When polar Pca2₁ orthorhombic Hf0.25Zr0.75O2 (stress-free, one quasi-random Zr24Hf8O64 cell, lowest unconstrained path found for polarization reversal in 32 formula units) is calculated with HSE06 on r2SCAN+rVV10 geometries (remark: not checked against measurements; its saddle is one of uniform reversal), the switching barrier is 49.4 meV per formula unit.